Simulation summary

crystal	case	method	remark	result
the gas-phase ligand exchange IrCl3 + Si2H6 → IrHCl2 + SiH3SiH2Cl	-	PBE0-D3(BJ)//ωB97X-D3(BJ)	not checked against measurements; strong spin-orbit coupling is left out	activation enthalpy ΔH‡ at 298 K for the triplet pathway from isolated reactants -106.0 kJ mol⁻¹
Co(0001) surface with an ethylcyclopentadienyl adlayer	0.85 nm² cell	r2SCAN+rVV10//rev-vdW-DF2	not checked against measurements; its magnetic state may differ from rev-vdW-DF2's	E_f per adsorbate at 2.4 nm⁻² (average, referenced to CH4(g) and H2(g)) 6.44 eV; E_f per adsorbate at 3.5 nm⁻² (average, referenced to CH4(g) and H2(g)) 6.87 eV; E_f per adsorbate at 4.7 nm⁻² (average, referenced to CH4(g) and H2(g)) 7.41 eV
aqueous reaction HF + Si(OH)3(OSiF(OSi(OH)3)2) → Si(OH)4 + Si(OH)3(OSiF2(OSi(OH)3))	undissociated molecules at 1 mol/L in pure water, no explicit solvent	PBE0-D3(BJ)/SMD//B3LYP-D4	checked against only a few measurements; the continuum hydrates HF too weakly	ΔG of reaction (25 °C) -9.4 kJ mol⁻¹
capture of a free electron by vapor-phase SnH2(OH) with dissociation to SnH2⁻ + OH	-	B2GP-PLYP-D3(BJ)//ωB97X-D3(BJ)	not checked against measurements	thermochemical threshold at 0 K 1.60 eV
initially bare cubic TaN(100), after adsorbing 20.8 Cl per nm²	removal of one surface atom as TaCl5(g), 0.77 nm² cell	r2SCAN+rVV10	not checked against measurements; a rebuilt layer, which a real surface needn't reach; an upper bound; r2SCAN+rVV10's magnetism here may be an artefact; the slab may be too thin; the starting surface has a lower form	removal energy at the easiest site found, with any ligands taken from the surface 2.46 eV
a-InGaZnO4 (6.9 OH/nm²)	surface O atom (bonded to H and Ga, and to Ta of the adsorbate; 0.3 Å below the adsorbate-free surface's top heavy atom) beside the adsorbed product of the step O-TaCl4* + H2O → O-TaCl3(OH)* + HCl (earlier: TaCl5 binds at O-H and loses Cl as HCl), coverage 0.86 per nm²	HSE06 ΔSCF on r2SCAN+rVV10 geometries	its lab check passed, but had no case like this; one small patch, and a learned potential made the glass; the surface is metastable, as it has a lower form; the product may have lower forms	O 1s BE (vs. E_vac of the adsorbate-free surface, one-point calibration to experiment) 537.72 eV; oxygen 1s core-electron binding energy shift (ΔCEBE) from the same level in the substrate 3.18 eV
cubic In2O3 (Ia-3) doped with 1.9×10²¹ cm⁻³ La (6.25% of the In sites)	periodic array of neutral dopants, site beside 6 O, at the undoped r2SCAN lattice, site symmetry 2, no spin-orbit coupling	TASK on r2SCAN geometries	not checked against measurements; another form is close in energy, and other methods may prefer it	conduction electron group velocity as a fraction of the undoped band's at the filling level for one electron per dopant atom, corrected for folding by the dopant superlattice 1; conduction-band spectral weight after unfolding, at the energy one electron per impurity atom would reach 92 %; La character of the conduction band at the Fermi level corresponding to one electron per dopant 0.9 %; fraction of the conduction band on the replaced host atom prior to doping, at the filling level for one electron per dopant 3.3 %
polar Pca2₁ Hf0.5Zr0.5O2 containing Sm on 12.5% of cation sites together with compensating O-site vacancies on 3.12% of O sites	stress-free, one quasi-random Hf14Zr14Sm4O62 cell, single domain, axis 1 the long one and 3 along the polarization as counted from fluorite	HSE06	not checked against measurements; the polar phase is strongly distorted	piezoelectric stress constant e31 -0.18 C/m²; piezoelectric stress constant e32 -0.49 C/m²; piezoelectric stress constant e15 0.19 C/m²; piezoelectric stress constant e24 0.73 C/m²
reaction CuCl* → Cu* + Cl* on Al-terminated θ-CuAl2(001) precovered with 6.8 CH3 per nm²	1.46 nm² cell	RPBE//rev-vdW-DF2	this method puts whole depositions too far uphill; the surface itself rearranges; the layer rearranges into a higher form than its reference, and a lower one may exist; an adsorbed state may be short-lived; an adsorbed atom has sunk below the surface	ΔEr (each adsorbed species calculated separately) -0.25 eV
clean Si(001)-(2×1) apart from the reaction site	reaction SiH2Cl* → SiHCl* + H* (decomposition of an adsorbed fragment; the group's H moves to a surface Si atom that is three or more bonds from its site, and its Si atom bonds to a surface Si atom that is two bonds from its site) at the two atoms of one dimer (Si-SiH2Cl and Si-Cl), 2.36 nm² cell	transition-state theory on rev-vdW-DF2//r2SCAN+rVV10	r2SCAN+rVV10 missed its lab check on barriers; a bare dimer is flat rather than buckled in some state; a spin crossing wasn't calculated	log10 of k in 1/s for the activated step at a temperature of 400 °C 5.6; log10 of k in 1/s for the activated step at a temperature of 600 °C 7.3; log10 of k in 1/s for the activated step at a temperature of 800 °C 8.3; log10 of k in 1/s for the activated step at a temperature of 1000 °C 9.1
monoclinic ZrO2	point defect Os_Zr, net spin 2 μB at charge 0 and 1 μB at charge -1	HSE06	such energies were too low in their lab check	vertical luminescence energy for conduction-band electron capture, initial defect charge 0 0.89 eV; vertical optical ionization energy, electron to the conduction band, initial charge state -1 2.57 eV
one nickel atom on free-standing monolayer 1H-MoSe2 with oxygen in place of one selenium of the upper face	at the transition state for passing through	r2SCAN+rVV10	the path crosses beside the opening	out-of-plane position relative to the sheet center plane -1.79 Å; atoms-in-molecules (AIM) charge on Ni 0.06 e; μ_Ni (Hirshfeld) 0.00 Bohr magnetons; total magnetization 0 Bohr magnetons; nearest-neighbor Ni–Se distance 2.16 Å; nearest-neighbor Ni–Mo distance 2.18 Å